Simulation summary

With r²SCAN, we obtain for a self-localized electron in Sr$_{6}$TiO$_{8}$ (#225) a trapping energy of 0.81 eV, an energy level below the conduction band minimum of 1.99 eV and an energy cost of the lattice distortion of 1.18 eV. With r²SCAN, we obtain for Si on Hf's site next to a vacancy of Zr in HfZrO4 (Pc) (an ordered alloy) (remark: Si_Hf–v_Zr can rearrange into a lower defect) a metastable ε(3−/2−) − E$_{v}$ of 0.38 eV.